Simulation summary

PBE0-D3(BJ)/SMD//B3LYP-D4 gives Al–N bond scission in Al(OH)2(H2O)-NHAl(OH)2(H2O), a molecular model of AlN, via acidic hydrolysis with H3O⁺ in water (extra explicit H2O: 3, etchant: 1 mol/L, reaction type: hydrolysis) (remark: this method missed its lab check; the metal has fewer neighbors than in many solids, so may react far more easily than its film; the metal may hold too few waters; ωB97M-V's barriers on metals are below measured ones; forms with a further bridge, which can be much lower, were left out) a Gibbs free energy barrier at 25 °C (largest rise from the reactants or any preceding minimum) of 57.2 kJ/mol and a per-bond log10 TST rate (rate in s⁻¹) for 1 M etchant at T = 25 °C of 2.8.
LC-ωPBE-D3(BJ)/SMD//B3LYP-D4 predicts that Si–C bond cleavage by aqueous OH⁻ in the low-k organosilicate cluster model Si(OH)F2-CH3 (3 additional explicit H₂O, etchant at 1 mol L⁻¹, associative reaction path) (remark: this method missed its lab check) has a Gibbs free energy barrier at 25 °C (largest rise from the reactants or any preceding minimum) of 157.2 kJ/mol and a per-bond log10 TST rate (rate in s⁻¹) for 1 M etchant at T = 25 °C of -14.8.
LC-ωPBE-D3(BJ)/SMD//B3LYP-D4 predicts that Si–O bond scission by the F⁻ ion in water for the SiH(OSiH3)2–OSiH3 cluster model of hydrogen silsesquioxane (HSQ) (3 additional explicit H₂O, etchant at 1 mol L⁻¹, associative reaction path) (remark: this method missed its lab check) has a Gibbs free energy barrier at 25 °C (largest rise from the reactants or any preceding minimum) of 77.4 kJ/mol and a per-bond log10 TST rate (rate in s⁻¹) for 1 M etchant at T = 25 °C of -0.8.
ωB97M-V/C-PCM//B3LYP-D4 gives the aqueous cleavage of the Ti-N bond of Ti(OOH)(OH)2-NHTi(OH)3 (a cluster model of titanium nitride in peroxide) by HF with H3O⁺ (3 further explicit waters, etchant at 1 mol/L, its parts already together, an alternative to the lowest path found, a path on which the metal first binds the new group) (remark: this method missed its lab check; rough, as a constrained structure stands in for a saddle; the metal has fewer neighbors than in many solids, so may react far more easily than its film; the metal may hold too few waters; ωB97M-V's barriers on metals are below measured ones; forms with a further bridge, which can be much lower, were left out) a Gibbs free energy barrier at 25 °C (largest rise from the reactants or any preceding minimum) of 17.6 kJ/mol.
DLPNO-CCSD(T)/CBS//B3LYP-D4 plus ωB97M-V/SMD solvation predicts that the aqueous cleavage of the Si-C bond of Si(OH)3-CH=CH2 (a cluster model of a low-k film, as made or after a plasma) by HF2⁻ (3 additional explicit H₂O, etchant at 1 mol L⁻¹, associative reaction path) (remark: this method missed its lab check) has a Gibbs free energy barrier at 25 °C (largest rise from the reactants or any preceding minimum) of 123.5 kJ/mol and a per-bond log10 TST rate (rate in s⁻¹) for 1 M etchant at T = 25 °C of -8.9.
PBE0-D3(BJ)/SMD//B3LYP-D4 gives F⁻-promoted Si–O bond hydrolysis of the SiO2 cluster model Si(OSiH3)2(OH)-OSiH3 in water (3 additional explicit water molecules, 1 M etchant, associative pathway, not the lowest path found) (remark: this method missed its lab check) a Gibbs free energy barrier at 25 °C (largest rise from the reactants or any preceding minimum) of 80.4 kJ/mol.
LC-ωPBE-D3(BJ)/SMD//B3LYP-D4 predicts that the reaction Ge(OH)3-GeH3 + H2O (Ge-Ge cleavage, aqueous, Ge cluster model) (3 additional explicit water molecules, pure water, direct pathway without an adduct, not the lowest path found) (remark: this method missed its lab check; ωB97M-V's barriers for Ge and SiGe are far above those from measured etch rates) has a Gibbs free energy barrier at 25 °C (largest rise from the reactants or any preceding minimum) of 168.7 kJ/mol.
PBE0-D3(BJ)/SMD//B3LYP-D4 gives the aqueous cleavage of the Si-O bond of SiF3-OSi(OH)3 (a cluster model of SiO2) by HF with acetic acid (3 further explicit waters, etchant at 1 mol/L, its parts already together, associative path) (remark: this method missed its lab check) a Gibbs free energy barrier at 25 °C (largest rise from the reactants or any preceding minimum) of 27.6 kJ/mol and a log₁₀(k_TST/s⁻¹) per bond (25 °C, [preassociated etchant] = 1 M) of 8.0.
r2SCAN-D4/SMD//B3LYP-D4 predicts that the aqueous cleavage of the Si-O bond of Si(OH)2-O in the ring Si(OH)2O(Si(OH)2O) (a cluster model of strained SiO2) by OH⁻ (3 further explicit waters, etchant at 1 mol/L, associative path) (remark: this method missed its lab check) has a Gibbs free energy barrier at 25 °C (largest rise from the reactants or any preceding minimum) of 35.8 kJ/mol and a per-bond log10 TST rate (rate in s⁻¹) for 1 M etchant at T = 25 °C of 6.5.
PBE0-D3(BJ)/SMD//B3LYP-D4 gives aqueous-phase silicon–oxygen bond scission by HF in silicon oxynitride modeled as the Si(NH2)3-OSiH3 cluster (3 additional explicit water molecules, 1 M etchant, associative pathway, not the lowest path found) (remark: this method missed its lab check) a Gibbs free energy barrier at 25 °C (largest rise from the reactants or any preceding minimum) of 78.9 kJ/mol.
ωB97M-V/SMD//B3LYP-D4 gives the wet-etch step in which H2SO4 in water breaks the Si-O bond of the SiO2 cluster model Si(OSiH3)2(OH)-OSiH3 (3 more waters included explicitly, 1 mol dm⁻³ etchant with its components already associated, proceeds associatively) (remark: this method missed its lab check) a Gibbs free energy barrier at 25 °C (largest rise from the reactants or any preceding minimum) of 68.5 kJ/mol and a log₁₀(k_TST/s⁻¹) per bond (25 °C, [preassociated etchant] = 1 M) of 0.8.
PBE0-D3(BJ)/SMD//B3LYP-D4 predicts that the aqueous cleavage of the Si-O bond of Si(OH)3-OSi(OH)3 (a cluster model of SiO2) by HF with HCl (3 further explicit waters, etchant at 1 mol/L, its parts already together, associative path) (remark: this method missed its lab check) has a Gibbs free energy barrier at 25 °C (largest rise from the reactants or any preceding minimum) of 49.5 kJ/mol and a log₁₀(k_TST/s⁻¹) per bond (25 °C, [preassociated etchant] = 1 M) of 4.1.
LC-ωPBE-D3(BJ)/SMD//B3LYP-D4 gives NH3-mediated hydrolytic cleavage of the Si–Si bond of the silicon model cluster Si(SiH3)2(OH)-SiH3 in water (3 additional explicit H₂O, etchant at 1 mol L⁻¹, associative reaction path) (remark: this method missed its lab check; rough, as its top isn't a saddle) a Gibbs free energy barrier at 25 °C (largest rise from the reactants or any preceding minimum) of 93.0 kJ/mol and a per-bond log10 TST rate (rate in s⁻¹) for 1 M etchant at T = 25 °C of -3.5.
PBE0-D3(BJ)/SMD//B3LYP-D4 predicts that the aqueous reaction Sn(OH)3-OSi(OH)3 + H3PO4 (Sn–O cleavage, Sn silicate cluster model) (3 additional explicit H₂O, etchant at 1 mol L⁻¹, path starting with binding of the new group at the metal center) (remark: this method missed its lab check; the vibrations don't confirm a saddle; the metal has fewer neighbors than in many solids, so may react far more easily than its film; the metal may hold too few waters; ωB97M-V's barriers on metals are below measured ones; forms with a further bridge, which can be much lower, were left out) has a Gibbs free energy barrier at 25 °C (largest rise from the reactants or any preceding minimum) of 48.3 kJ/mol and a per-bond log10 TST rate (rate in s⁻¹) for 1 M etchant at T = 25 °C of 4.3.
PBE0-D3(BJ)/SMD//B3LYP-D4 gives the Si(GeH3)(OH)2-GeH3 + 2 HF reaction (aqueous, Si-Ge cleavage, SiGe cluster model) (3 more waters included explicitly, 1 mol dm⁻³ etchant with its components already associated, proceeds associatively) (remark: this method missed its lab check; ωB97M-V's barriers for Ge and SiGe are far above those from measured etch rates) a Gibbs free energy barrier at 25 °C (largest rise from the reactants or any preceding minimum) of 67.6 kJ/mol and a log₁₀(k_TST/s⁻¹) per bond (25 °C, [preassociated etchant] = 1 M) of 0.9.
ωB97M-V/C-PCM//B3LYP-D4 predicts that the aqueous cleavage of the Ge-Ge bond of GeH(GeH3)(OH)-GeH3 (a cluster model of germanium) by HF (3 further explicit waters, etchant at 1 mol/L, direct path with no adduct) (remark: this method missed its lab check; ωB97M-V's barriers for Ge and SiGe are far above those from measured etch rates) has a Gibbs free energy barrier at 25 °C (largest rise from the reactants or any preceding minimum) of 145.4 kJ/mol and a per-bond log10 TST rate (rate in s⁻¹) for 1 M etchant at T = 25 °C of -12.7.
r2SCAN-D4/SMD//B3LYP-D4 gives the aqueous-phase reaction of H3PO4, aided by H3O⁺, with the silicon nitride model compound Si(NH2)2F-NHSiH3 to break the Si–N bond (3 more waters included explicitly, 1 mol dm⁻³ etchant with its components already associated, proceeds associatively) (remark: this method missed its lab check; probably overstates the barrier, as another protonated group would leave first; ωB97M-V's Si-N barriers are far below those from measured etch rates) a Gibbs free energy barrier at 25 °C (largest rise from the reactants or any preceding minimum) of 48.9 kJ/mol and a log₁₀(k_TST/s⁻¹) per bond (25 °C, [preassociated etchant] = 1 M) of 4.2.
ωB97M-V/SMD//B3LYP-D4 predicts that aqueous-phase Si–N bond rupture by HF at a corner Si(NH2)-NH linkage (silicon nitride modelled as a Si4(NH)6 cage with H on its other corners) (direct mechanism with no adduct intermediate, 3 additional explicit waters, etchant concentration 1 mol/L) (remark: this method missed its lab check; ωB97M-V's Si-N barriers are far below those from measured etch rates) has a Gibbs free energy barrier at 25 °C (largest rise from the reactants or any preceding minimum) of 9.5 kJ/mol and a per-bond log10 TST rate (rate in s⁻¹) for 1 M etchant at T = 25 °C of 11.1.
PBE0-D3(BJ)/SMD//B3LYP-D4 gives the aqueous cleavage of the Si-Si bond of SiH(SiH3)2-SiH3 (a cluster model of silicon) by water (helped by ethylenediamine) (3 further explicit waters, etchant at 1 mol/L, associative path) (remark: this method missed its lab check) a Gibbs free energy barrier at 25 °C (largest rise from the reactants or any preceding minimum) of 72.6 kJ/mol and a per-bond log10 TST rate (rate in s⁻¹) for 1 M etchant at T = 25 °C of 0.1.
LC-ωPBE-D3(BJ)/SMD//B3LYP-D4 predicts that aqueous-phase Si–N bond rupture by the OH⁻ ion at a corner SiF-NH linkage (silicon nitride modelled as a Si4(NH)6 cage with H on its other corners) (3 additional explicit H₂O, etchant at 1 mol L⁻¹, associative reaction path) (remark: this method missed its lab check; ωB97M-V's Si-N barriers are far below those from measured etch rates) has a Gibbs free energy barrier at 25 °C (largest rise from the reactants or any preceding minimum) of 56.3 kJ/mol and a per-bond log10 TST rate (rate in s⁻¹) for 1 M etchant at T = 25 °C of 2.9.
PBE0-D3(BJ)/SMD//B3LYP-D4 gives OH⁻ attack on the germanium model cluster Ge(GeH3)2F-H in water with cleavage of the Ge–H bond (3 additional explicit water molecules, 1 M etchant, associative pathway, not the lowest path found) (remark: this method missed its lab check; ωB97M-V's barriers for Ge and SiGe are far above those from measured etch rates) a Gibbs free energy barrier at 25 °C (largest rise from the reactants or any preceding minimum) of 90.6 kJ/mol.
ωB97M-V/SMD//B3LYP-D4 gives the aqueous cleavage of the Sc-O bond of Sc(OH)2(H2O)-OSc(OH)2(H2O) (a cluster model of Sc2O3) by HF with H3O⁺ (3 further explicit waters, etchant at 1 mol/L, its parts already together, an alternative to the lowest path found, a path on which the metal first binds the new group) (remark: this method missed its lab check; the metal has fewer neighbors than in many solids, so may react far more easily than its film; the metal may hold too few waters; ωB97M-V's barriers on metals are below measured ones; forms with a further bridge, which can be much lower, were left out) a Gibbs free energy barrier at 25 °C (largest rise from the reactants or any preceding minimum) of 61.1 kJ/mol.
LC-ωPBE-D3(BJ)/SMD//B3LYP-D4 predicts that water attack facilitated by H3PO4(aq) on the SiN_x model cluster Si(NH2)(OH)2-NH2 with rupture of the Si–N bond (3 additional explicit H₂O, etchant at 1 mol L⁻¹, associative reaction path) (remark: this method missed its lab check; ωB97M-V's Si-N barriers are far below those from measured etch rates) has a Gibbs free energy barrier at 25 °C (largest rise from the reactants or any preceding minimum) of 35.8 kJ/mol and a per-bond log10 TST rate (rate in s⁻¹) for 1 M etchant at T = 25 °C of 6.5.
PBE0-D3(BJ)/SMD//B3LYP-D4 gives the aqueous cleavage of the Si-Si bond of SiH(OSiH3)(SiH3)-SiH3 (a cluster model of silicon's native oxide) by F⁻ (3 additional explicit H₂O, etchant at 1 mol L⁻¹, associative reaction path) (remark: this method missed its lab check; B3LYP-D4 and ωB97M-V disagree, so the saddle may be misplaced) a Gibbs free energy barrier at 25 °C (largest rise from the reactants or any preceding minimum) of 75.8 kJ/mol and a per-bond log10 TST rate (rate in s⁻¹) for 1 M etchant at T = 25 °C of -0.5.
LC-ωPBE-D3(BJ)/SMD//B3LYP-D4 predicts that the aqueous cleavage of the Si-O bond of Si(OH)3-OSn(OH)3 (a cluster model of a silicate of Sn) by HF (3 further explicit waters, etchant at 1 mol/L, associative path) (remark: this method missed its lab check; the metal has fewer neighbors than in many solids, so may react far more easily than its film; the metal may hold too few waters; forms with a further bridge, which can be much lower, were left out) has a Gibbs free energy barrier at 25 °C (largest rise from the reactants or any preceding minimum) of 63.8 kJ/mol and a per-bond log10 TST rate (rate in s⁻¹) for 1 M etchant at T = 25 °C of 1.6.
ωB97M-V/C-PCM//B3LYP-D4 predicts that acid-promoted hydrolysis of the Ti–N linkage in Ti(OH)3-NHTi(OH)3, a molecular model of surface-oxidised titanium nitride, by H3O⁺ in the aqueous phase (extra explicit H2O: 3, etchant: 1 mol/L, reaction type: hydrolysis) (remark: this method missed its lab check; the metal has fewer neighbors than in many solids, so may react far more easily than its film; the metal may hold too few waters; ωB97M-V's barriers on metals are below measured ones; forms with a further bridge, which can be much lower, were left out) has a Gibbs free energy barrier at 25 °C (largest rise from the reactants or any preceding minimum) of 28.8 kJ/mol and a per-bond log10 TST rate (rate in s⁻¹) for 1 M etchant at T = 25 °C of 7.7.
ωB97M-V/C-PCM//B3LYP-D4 predicts that the reaction of the silicon oxynitride model cluster Si(NH2)(OH)2-OSiH3 with aqueous HF2⁻ to break the Si–O bond (with 3 extra explicit solvent waters and 1 molar etchant, a second alternative (associative) to the lowest-lying pathway found) (remark: this method missed its lab check) has a Gibbs free energy barrier at 25 °C (largest rise from the reactants or any preceding minimum) of 67.4 kJ/mol.
ωB97M-V/C-PCM//B3LYP-D4 predicts that Si-N bond breaking by H2O in the water-solvated Si(OH)3-NHBH2 cluster model of SiBN (neat H₂O, associative path, 3 added explicit H₂O) (remark: this method missed its lab check; ωB97M-V's Si-N barriers are far below those from measured etch rates) has a Gibbs free energy barrier at 25 °C (largest rise from the reactants or any preceding minimum) of 118.1 kJ/mol and a decadic logarithm of the Eyring–Polanyi rate per bond in s⁻¹ at 25 °C in neat water of -7.9.
PBE0-D3(BJ)/SMD//B3LYP-D4 predicts that the aqueous WO2(OH)-OWO2OH + HF + H3O⁺ reaction (W–O cleavage, WO3 cluster model) (via initial addition of the incoming ligand to the metal, 1 M etchant as a preformed complex, 3 added explicit waters) (remark: this method missed its lab check; the metal has fewer neighbors than in many solids, so may react far more easily than its film; the metal may hold too few waters; ωB97M-V's barriers on metals are below measured ones; forms with a further bridge, which can be much lower, were left out) has a Gibbs free energy barrier at 25 °C (largest rise from the reactants or any preceding minimum) of 46.9 kJ/mol and a log₁₀(k_TST/s⁻¹) per bond (25 °C, [preassociated etchant] = 1 M) of 4.6.
LC-ωPBE-D3(BJ)/SMD//B3LYP-D4 predicts that Si-Ge bond breaking by H2O in the water-solvated Si(GeH3)3-GeH3 cluster model of SiGe (extra explicit H2O: 3, medium: pure water, mechanism: direct with no adduct) (remark: this method missed its lab check; rough, as its top isn't a saddle; ωB97M-V's barriers for Ge and SiGe are far above those from measured etch rates) has a Gibbs free energy barrier at 25 °C (largest rise from the reactants or any preceding minimum) of 155.2 kJ/mol and a decadic logarithm of the Eyring–Polanyi rate per bond in s⁻¹ at 25 °C in neat water of -14.4.
r2SCAN-D4/SMD//B3LYP-D4 predicts that the wet-etch step in which H2SO4 in water breaks the Si-O bond of the SiO2 cluster model SiF3-OSiH3 (3 more waters included explicitly, 1 mol dm⁻³ etchant with its components already associated, proceeds associatively) (remark: this method missed its lab check) has a Gibbs free energy barrier at 25 °C (largest rise from the reactants or any preceding minimum) of 62.9 kJ/mol and a log₁₀(k_TST/s⁻¹) per bond (25 °C, [preassociated etchant] = 1 M) of 1.8.
ωB97M-V/C-PCM//B3LYP-D4 predicts that the aqueous cleavage of the Ge-S bond of Ge(OH)3-SGeH3 (a cluster model of sulfur-passivated germanium) by water (neat H₂O, associative path, 3 added explicit H₂O) (remark: this method missed its lab check) has a Gibbs free energy barrier at 25 °C (largest rise from the reactants or any preceding minimum) of 93.1 kJ/mol and a decadic logarithm of the Eyring–Polanyi rate per bond in s⁻¹ at 25 °C in neat water of -3.5.